We ran hybrid DFT (HSE06) on ZnBe$_{2}$Se$_{3}$ [Cc, #9] and found that its calculated band gap is 3.5 eV.